DFT results

Crystal; Space group; System; Functional; Remark; Result
AlGa2P2Sb; Cm; (010) face, d_slab = 4.0 Å; N12-SX; -; IP 5.7 eV
LiNbO2; P63/mmc; Na substituting for Li, 1 in 8; HSE06 hybrid DFT; doubtful: it includes the strain energy of another functional's geometry; substitutional energy 1.0 eV
GaCu2Mn; P4/mmm; neutral copper on the manganese site (CuMn), 32-atom supercell; r2SCAN meta-GGA; -; "average outward movement of the atoms coordinating the defect site -0.025 Å; maximum change in position of a host atom 0.037 Å"
eulytine (bismuth orthosilicate); -; cobalt substituting for silicon (CoSi), on 1 of 6 sublattice sites; r2SCAN meta-GGA; -; "total spin magnetic moment of the cell 5 Bohr magnetons; highest spin magnetic moment among all atomic sites 3.059 Bohr magnetons"
Mn4VZr; F-43m; neutral missing zirconium atom (Va_Zr), 24-atom supercell; DFT (PBEsol); -; "average outward movement of the atoms coordinating the defect site -0.111 Å; maximum change in position of a host atom 0.224 Å"
Co2PdNi2; I4/mmm; (110) surface, 7.2 Å film; HISS; doubtful: it includes the strain energy of another functional's geometry; surface formation energy 1.2 J m⁻²
IrNi3Ge2; Pmc21; -; DFT (PBEsol); -; mean density of states in a window of roughly ±0.4 eV centred on EF 0.429 states/eV per atom
Al3Cu2; P-3m1; gallium substituting for copper (GaCu), on 1 of 12 sublattice sites; HSEsol; -; mean density of states in a window of roughly ±0.4 eV centred on EF 0.231 states/eV per atom
PbBrI; R-3m; neutral Br interstitial, 24-atom cell, from the pure elements; r2SCAN+D3(BJ); -; formation energy E_f 0.6 eV
Cu4Ag5; Fmm2; (010) face, d_slab = 17.6 Å; HSE06 hybrid DFT; doubtful: it includes the strain energy of another functional's geometry; surface formation energy 0.9 J m⁻²
YAuSi; P-6m2; (11-20) surface, 6.4 Å film; r2SCAN+SOC; -; workfunction 4.2 eV
ordered Ba0.5Ca0.5Ni2Ge; P-6m2; copper substituting for nickel (CuNi) (6-fold site), on 1 of 16 sublattice sites; r2SCAN meta-GGA; -; mean density of states in a window of roughly ±0.4 eV centred on EF 0.581 states/eV per atom